r²SCAN run on MnCoIr₂ [P4/mmm, #123] finished: magnetic moment per atom = 0.11 μ_B/atom
r2SCAN+rVV10 run on GeTe (110) [Cmcm, #63] finished: work function φ = 4.24 eV [measured: GeTe (R3m): work function 4.8 eV (2e+20 carriers per cm³, p-type, from Al-Al2O3-GeTe junction, tunnelling)]
r²SCAN run on Sn₅Ge₄ [I4̄m2, #119] finished: crystallographic density Dx = 5.53 g/cc, decomposition energy (negative if stable) = 36 meV/atom, cohesive energy Ec = 3.50 eV per atom, DOS at EF = 0.01 per eV per atom
r²SCAN run on Rb₂SrTc₂O₅F₂ [I4/mmm, #139] finished: ΔHf = -2.36 eV per atom
r²SCAN run on NaZnAsO4 [P63], (0001) surface finished: surface formation energy = 0.56 J/m2
PET-MAD, by classical dynamics run on Cu2MgSnS4 [I-42m], element: Cu, temperature: 800, vacancies: 2 (remark: an upper limit) finished: log₁₀ of the copper self-diffusion coefficient (or its upper limit) from molecular dynamics with a universal machine-learning potential at 800 K with 2% of Cu sites vacant = -8.07 cm²/s, log₁₀ Cu-ion conductivity (or upper bound) at 800 K with 2% Cu vacancies from MD with a universal interatomic potential = -3.64 S/cm
r2SCAN+U run on LaCu3AlTc3O12 [R-3] finished: net magnetization μ₀M with unconstrained spin directions = 0.11 T, net magnetization per magnetic atom after relaxation of the spin directions = 0.34 Bohr magnetons
r²SCAN run on Fe₂GeO₅ [I4₁/amd, #141] finished: magnetic moment per atom = 0.00 μ_B/atom
r²SCAN run on SrSc2O2 [P4/mmm] (remark: the magnetic order is undecided) finished: magnetic moment per atom = 0.00 μ_B/atom
r²SCAN run on Zr₇B₃ [P2₁/m, #11] finished: magnetic moment per atom = 0.00 μ_B/atom
r2SCAN+rVV10 run on SnN₂O₆ [P2₁, #4] finished: ΔHf = -0.75 eV per atom
r2SCAN+rVV10 run on Cu3Ge2Sb5 [P1] finished: crystallographic density Dx = 6.93 g/cc, decomposition energy (negative if stable) = 51 meV/atom, cohesive energy Ec = 3.40 eV per atom, DOS at EF = 0.16 per eV per atom
r²SCAN run on Be₂₃Si₅N₂₂ [Pmm2, #25] finished: ΔHf = -1.25 eV per atom
HSE06+D3 run on AlWO₅ [P1̄, #2] finished: computed bandgap = 4.12 eV
r²SCAN run on LuOsPd [Imma, #74] finished: crystallographic density Dx = 14.79 g/cc, decomposition energy (negative if stable) = 185 meV/atom, cohesive energy Ec = 6.01 eV per atom, DOS at EF = 0.59 per eV per atom
r²SCAN run on Y₂GeAs₂ [P3m1, #156] finished: exothermicity of the N₂ uptake reaction = 0.81 eV per molecule, N₂ uptake by weight in the first reaction step = 3.5 %
HSE run on NbO(AsO₄) [P4/n, #85] finished: computed Eg^dir = 5.35 eV, crystallographic density Dx = 4.55 g/cc, decomposition energy (negative if stable) = 16 meV/atom
r²SCAN run on Cs₂Se₂O₇ (001) [C2/c, #15] finished: surface formation energy = 0.17 J/m2
r²SCAN run on Lu₂BeO₄ [Fddd, #70] finished: crystallographic density Dx = 8.63 g/cc, decomposition energy (negative if stable) = 146 meV/atom, cohesive energy Ec = 6.87 eV per atom
r2SCAN+U+rVV10 run on NaCu₂VO₄ [I4̄2m, #121] finished: average volume per atom = 12.1 Å3/atom
r2SCAN+rVV10 run on Sb₄S₃ [R3̄m, #166] finished: bulk modulus B0 = 36 GPa
r²SCAN run on TiW3Si2 [F222] finished: magnetic moment per atom = 0.00 μ_B/atom
r²SCAN run on LaNiMn₂N₃ [P6₃22, #182] finished: crystallographic density Dx = 5.75 g/cc, decomposition energy (negative if stable) = 346 meV/atom, cohesive energy Ec = 4.68 eV per atom, DOS at EF = 0.15 per eV per atom
r2SCAN+U run on Ni₂TiO₄ [Cmmm, #65] finished: crystallographic density Dx = 5.17 g/cc, decomposition energy (negative if stable) = 99 meV/atom